DFT results

crystal  space group  system  theory  remark  result
NbRu$_{2}$Fe  P4/mmm  (110) surface, 4.4 Å thin film  HSE06 hybrid DFT  -  magnetization M 1.1 Bohr magnetons per atom
AgCuZn$_{2}$  R$\bar{3}$m  (11$\bar{2}$0) surface, 4.1 Å thin film  vdW-DF-C09  doubtful: it includes the strain energy of another functional's geometry  surface formation energy 1.7 J/m^2
BeZnCd$_{2}$SeTe$_{3}$  Cm  -  HSE06 hybrid DFT  -  formation energy -0.6 eV/atom
Sn$_{3}$Ge$_{3}$Se$_{4}$Te$_{2}$  Cm  As-on-Te substitution (As$_{Te}$) (next to 4 Ge and 2 Sn), doped with 12.5% arsenic  r2SCAN meta-GGA  -  a-axis length 18.28 Å; lattice constant b 4.146 Å; c 8.690 Å; average bond length at the dopant site (6 nearest neighbors) 2.870 Å; per-atom volume change ΔV/V$_{0}$ -2.372 %
Li2O  Fm-3m  Re substituting for Li, 1 in 32  DFT (PBEsol)  doubtful: a label or description may not fit the structure that was computed  average bond length at the dopant site (4 nearest neighbors) 2.229 Å
Mn2Fe2PdNi5  Pmmm  -  BEEF-vdW  -  magnetization M 1.6 Bohr magnetons per atom
SrCaSi$_{4}$  P$\bar{3}$m1  Sc-on-Ca substitution (Sc$_{Ca}$), sublattice concentration 1/4  r2SCAN meta-GGA  -  D(E) averaged from about 0.4 eV below to about 0.4 eV above E$_{F}$ 0.216 states/eV per atom
VFeP  Pnma  -  DFT (PBEsol)  -  formation energy -0.9 eV/atom
La$_{2}$RuNi$_{3}$Si$_{4}$  P$\bar{4}$m2  Fe-on-Ru substitution (Fe$_{Ru}$), sublattice concentration 1/4  AM05  doubtful: it includes the strain energy of another functional's geometry  energy of substitution 0.7 eV
Ta$_{2}$NbRu  Fm$\bar{3}$m  neutral vacancy on the Nb sublattice (V$_{Nb}$), vs. pure elements, 32 atoms/cell  r2SCAN meta-GGA  -  E$_{form}$ 1.8 eV
SnGe$_{6}$Si  Cm  neutral vacancy on the Sn sublattice (V$_{Sn}$) (next to 2 Ge and 2 Si), vs. pure elements, 32 atoms/cell  DFT (PBEsol)  -  E$_{form}$ 2.6 eV
RuI3  R-3  sheet, 1 layer  PBEsol+DMFT  -  maximum dynamically screened moment of a d shell in the paramagnetic state 0.720 μ_B; maximum equal-time d-shell moment 1.486 μ_B; quasiparticle mass enhancement 1.999
Cs$_{2}$GeF$_{2}$Cl$_{4}$  I4/mmm  (100) surface, 10.5 Å thin film  HSEsol+SOC  -  IP 7.6 eV
palladium(II) selenite  C2/m  2D sheet, 1-layer slab  optB86b-vdW  -  IP 4.9 eV
molybdenum(III) iodide  Pmmn  Se-on-I substitution (Se$_{I}$) (site 2 of 4), sublattice concentration 1/24  HSE06 hybrid DFT  doubtful: the cell may not be fully relaxed  maximum local spin moment 2.378 μ_B
ScFe$_{3}$  R$\bar{3}$m  neutral antisite Fe on the Sc sublattice (Fe$_{Sc}$) (20-fold site), supercell size: 36 atoms, chemical potential limit: Fe-rich  PET-OMat-S (machine-learned potential)  -  E$_{form}$ 1.9 eV
iridium monoboride  P6$_{3}$/mmc  -  DFT (PBEsol)  -  D(E) averaged from about 0.4 eV below to about 0.4 eV above E$_{F}$ 0.148 states/eV per atom
BaRuP  P4/nmm  (100) surface, 6.0 Å film  DFT-LDA  -  work function 3.1 eV
delafossite LaCuO2  R-3m  Cd substituting for Cu, 25% Cd  DFT (PBEsol)  -  net spin magnetic moment per cell 1 μ_B; maximum local spin moment 0.132 μ_B
C15 TiCo2  Fd-3m  K substituting for Ti, 1 in 8  HSE06 hybrid DFT  -  D(E) averaged from about 0.4 eV below to about 0.4 eV above E$_{F}$ 0.761 states/eV per atom
β-ZrSi  Cmcm  (100) surface, 11.2 Å film  AM05  -  work function 3.5 eV
GeSb$_{2}$Se$_{2}$Te$_{2}$  Cm  -  r²SCAN+rVV10  -  a-axis length 7.130 Å; lattice constant b 4.115 Å; c 27.30 Å
FeSi-type TcSi  -  neutral antisite Si on the Tc sublattice (Si$_{Tc}$), supercell size: 32 atoms, chemical potential limit: Tc-rich  PET-MAD-S 1.6 (machine-learned potential)  -  E$_{form}$ 2.5 eV
Zr2ZnN  R-3m  (11-20) surface, 4.9 Å film  HSE06 hybrid DFT  -  work function 3.5 eV